Simulation summary

ωB97M-V/SMD//B3LYP-D4 gives TS2 for the aqueous H2O2 oxidation of the In-As bond in the In(OH)2(H2O)-AsH2 cluster model of InAs (4 further explicit waters, etchant at 1 mol/L, multistep oxidation; at this point: 2 H transfers) a WBI of the In–As bond to the leaving group of 0.60, an IAO-derived charge of the indium center of 1.44 e and an IAO charge on the leaving As of 0.78 e.
HSE06 hybrid DFT predicts that a pair of substitutional O atoms on adjacent top and bottom Se sites in freestanding monolayer 2H-MoSe2 (remark: the defect holds the carrier little better than the perfect sheet does; such values missed their lab check) has a trap level Et − Ev (-1/0) of 2.10 eV, a trap depth Ec − Et (-1/0) of -0.12 eV and a (0/-1) transition level referenced to vacuum of -3.62 eV.
DD-r²SCAN predicts that the Ta-Mg pair (Ta_Hf–Mg_Hf) in ordered Hf0.5Zr0.5O2 (#7) (chemically ordered alloy, most stable configuration at every charge state) (remark: the supercell may bias an open shell's anisotropy; not checked against measurements) has a lowest principal value of the force dipole tensor at defect charge q = -2, Fermi level at the top of the valence band (positive when it dilates the crystal) of -3.0 eV, an intermediate principal value of the elastic dipole tensor (positive = expansive) for charge state -2, Fermi level at the VBM of 2.8 eV and a most positive principal value of the elastic dipole tensor for charge state -2, Fermi level pinned at the VBM (positive for an expansive defect) of 5.8 eV.
rev-vdW-DF2 gives the H adatom on the stepped Ir(211) surface (least tightly bound of 11 adsorbed H per cell (15.1 per nm²), on its energetically most favorable site, with the others kept on the surface) a H vibrational frequency (lowest of three modes, frozen lattice) of 612 cm⁻¹, a second lowest of the three H normal-mode frequencies in a rigid host of 929 cm⁻¹ and a wavenumber ν̃ of the highest of three localised hydrogen vibrations in a static lattice of 1449 cm⁻¹.